Calculated properties

With DFT (r2SCAN), we obtain for triclinic SbNbO4 (P-1, no. 2) a lowest optical phonon at the zone centre (negative if imaginary) of 47.34 cm⁻¹, a mean electronic relative permittivity of 5.218 and a long-wavelength refractive index (mean over directions) of 2.284. Measurements on SbNbO4 (stibiocolumbite, Pna21) find a refractive index of 2.419 (at 589 nm, middle principal value, natural mineral, may contain Ta).
Calculations on monoclinic Au3CuSn4 (P2/m, no. 10) with PET-MAD-S 1.6 (machine-learned potential) yield a lowest optical phonon at the zone centre (negative if imaginary) of 36.88 cm⁻¹.
Calculations on an isolated sheet of tungsten(IV) sulfide with rSCAN yield a lowest optical phonon at the zone centre (negative if imaginary) of 296.2 cm⁻¹.
Calculations on hexagonal ZrMoN2 (P-6m2, no. 187) with PET-OMAD-S (machine-learned potential) yield a lowest optical phonon at the zone centre (negative if imaginary) of 145.8 cm⁻¹.